Calculated properties

trigonal Ge₄SSe₇ (space group P3m1) was studied in SOGGA11 (remark: doubtful: it includes the strain energy of another functional's geometry), where its ΔE_f equals 0.0 eV atom⁻¹.
rhombohedral Cd₂HgCu₂S₅ (space group R3m) was studied in optB86b-vdW (remark: doubtful: it includes the strain energy of another functional's geometry), where its ΔE_f equals -0.4 eV atom⁻¹.
TiAgAu (space group I4mm) was studied in r2SCAN, where its ΔE_f equals -0.2 eV atom⁻¹.
trigonal BaIr₂O₆ (space group P3̄1m) was studied in PBEsol, where its ΔE_f equals -1.4 eV atom⁻¹.